compound  space group  functional  interband contribution to ε2 at 3 eV  interband contribution to ε2 at 5 eV
ZnRh9Ti2  P4/mmm  r²SCAN  26  6.4